Computed values

With r2SCAN, we obtain for 4H-SiC (P63mc) doped with 7.6×10²⁰ cm⁻³ Tl (1.56% of the C sublattice) (charge-neutral periodic doping, hexagonal site bonded to 4 silicon atoms, cell fixed to the undoped r2SCAN lattice, dopant site symmetry 3m, no spin-orbit interaction) (remark: not checked against measurements; another form is close in energy, and other methods may prefer it) a computed mean energy of the majority-spin Tl p level in the gap (above the valence band edge) of 1.33 eV, a computed bottom of the majority-spin Tl p level in the gap (above the valence band edge) of 1.13 eV, a computed top of the majority-spin Tl p level in the gap (above the valence band edge) of 1.63 eV, a filling of the majority-spin Tl p level in the gap of 100 % and a share on Tl of the majority-spin Tl p level in the gap of 31 %.